Calculations on amorphous As30Se50Te20 with r2SCAN with HSE06's shift (remark: a learned potential made the glass) yield a refractive index at 1550 nm of 3.278.